Calculated properties

With vdW-DF3-opt1, we obtain for Ti4InSn in P-6m2, no. 187 a density of states within about 0.2 eV of the Fermi level of 1.069 states/eV per atom. With r²SCAN+rVV10, we obtain for Y2Ni3ZnGe4 in P-4m2, no. 115 (at 16 GPa) a density of states within about 0.2 eV of the Fermi level of 0.296 states/eV per atom.